DFT results

We ran HSE on AuAg₄ (space group Immm, #71) and found that its density of states within about 0.2 eV of the Fermi energy is 0.212 states/eV per atom.

We ran HSE12 on Sr5Mg (space group R32) (remark: doubtful: the average over energy may be far from the value at the Fermi level itself, and can even change the other way) and found that its density of states within about 0.2 eV of the Fermi energy is 0.861 states/eV per atom.

When YPb (space group Cmcm, #63) is calculated with r²SCAN, the density of states within about 0.2 eV of the Fermi energy is 0.534 states/eV per atom and the average band velocity magnitude at EF is 5.025 10⁵ m/s.

We ran SOGGA on LaCeIr₂Ga₆ (space group Amm2, #38) (+1% biaxial strain in the (001) plane) and found that its density of states within about 0.2 eV of the Fermi energy is 0.946 states/eV per atom, its strain-induced change in total energy is 1.222 meV per atom and its mean in-plane normal stress in the tension-positive convention is 0.927 GPa.

When Pt₆GaGe (space group I4̄2m, #121) is calculated with r²SCAN, the density of states within about 0.2 eV of the Fermi energy is 0.525 states/eV per atom.

When LaPt₂AgSi₂ (space group P3̄m1, #164) is calculated with HISS, the density of states within about 0.2 eV of the Fermi energy is 0.399 states/eV per atom.

We ran WC on Au2TiAl (space group P4/mmm) (remark: doubtful: the run may have ended in a false, metastable or unconverged electronic or spin state) and found that its density of states within about 0.2 eV of the Fermi energy is 0.838 states/eV per atom, its average band velocity magnitude at EF is 4.152 10⁵ m/s and its largest atomic spin magnetic moment is 0.000 Bohr magnetons.

We ran LDA on RhCo3Al4 (space group P4/mmm) and found that its density of states within about 0.2 eV of the Fermi energy is 0.473 states/eV per atom.

When ordered LuNiGe₀.₅Si₀.₅ (space group P6̄m2, #187) (on the lattice of La2Ni2GeSi) is calculated with revTPSS, the density of states within about 0.2 eV of the Fermi energy is 0.828 states/eV per atom.

When Ru₂Cu (space group P6̄m2, #187) (on the lattice of Ru2Rh) is calculated with PBEsol+SOC, the density of states within about 0.2 eV of the Fermi energy is 0.861 states/eV per atom, the largest atomic spin magnetic moment is 0.464 Bohr magnetons and the largest single-atom μ_orb (magnitude) is 0.015 Bohr magnetons.

We ran rSCAN on Ti6PtIn (space group Pm-3) and found that its density of states within about 0.2 eV of the Fermi energy is 1.064 states/eV per atom.

When ScGeS (space group P4/nmm) (on the lattice of YGeS) is calculated with optB88-vdW, the density of states within about 0.2 eV of the Fermi energy is 0.403 states/eV per atom.

We ran LDA on ScAu5Si (space group P4/mmm) and found that its density of states within about 0.2 eV of the Fermi energy is 0.468 states/eV per atom.

We ran HSE on WRu₂Ni (space group I4/mmm, #139) and found that its density of states within about 0.2 eV of the Fermi energy is 0.770 states/eV per atom and its average band velocity magnitude at EF is 5.037 10⁵ m/s.

When MnCu₈ (space group I4/mmm, #139) (on the lattice of MnPt8) is calculated with r²SCAN, the density of states within about 0.2 eV of the Fermi energy is 0.373 states/eV per atom, the spin polarization near the Fermi level is -10.68 % and the largest atomic spin magnetic moment is 4.436 Bohr magnetons.

When ScZr₂Mg (space group I4̄m2, #119) is calculated with HSE, the density of states within about 0.2 eV of the Fermi energy is 1.072 states/eV per atom and the average band velocity magnitude at EF is 2.901 10⁵ m/s.

We ran r2SCAN-L on Mg₄NiRh (space group Cmmm, #65) (-1% biaxial strain in the (010) plane) and found that its density of states within about 0.2 eV of the Fermi energy is 0.398 states/eV per atom, its strain-induced change in total energy is 1.696 meV per atom and its mean in-plane normal stress in the tension-positive convention is -1.336 GPa.

When Cu₃Sn (space group P6₃/mmc, #194) (-2% biaxial strain in the (0001) plane) is calculated with r2SCAN+SOC (remark: doubtful), the density of states within about 0.2 eV of the Fermi energy is 0.286 states/eV per atom and the strain-induced change in total energy is 6.185 meV per atom.

We ran BEEF-vdW on CuAsS (space group Pmn21) and found that its density of states within about 0.2 eV of the Fermi energy is 0.344 states/eV per atom.

When LiMgPdSn-type VFeCoSi is calculated with TASK (remark: doubtful), the density of states within about 0.2 eV of the Fermi energy is 0.345 states/eV per atom, the average band velocity magnitude at EF is 2.519 10⁵ m/s, the spin polarization near the Fermi level is 52.07 % and the largest atomic spin magnetic moment is 1.479 Bohr magnetons.

We ran GGA-PBEsol on YScPdPt (space group Amm2, #38) and found that its density of states within about 0.2 eV of the Fermi energy is 0.672 states/eV per atom, its average band velocity magnitude at EF is 4.169 10⁵ m/s, its Hill-averaged shear modulus GH is 33.69 GPa, its VRH-averaged elastic modulus E is 91.66 GPa, its Drude plasma energy ħω_p averaged over directions is 4.254 eV and its orientation-averaged ρλ product is 13.05 10⁻¹⁶ Ω m².

We ran r²SCAN on Zr2N (space group I41/amd) (+4.5% biaxial strain in the (001) plane, other dimensions held) and found that its density of states within about 0.2 eV of the Fermi energy is 0.492 states/eV per atom, its strain-induced change in total energy is 78.77 meV per atom and its mean in-plane normal stress in the tension-positive convention is 15.10 GPa.

We ran optB88-vdW on SrNi₂Si₂ (space group I4/mmm, #139) and found that its density of states within about 0.2 eV of the Fermi energy is 0.616 states/eV per atom.

We ran r2SCAN+SOC on AgAuSn₈ (space group C222, #21) (-2% biaxial strain in the (100) plane) and found that its density of states within about 0.2 eV of the Fermi energy is 0.443 states/eV per atom and its mean in-plane normal stress in the tension-positive convention is -1.370 GPa.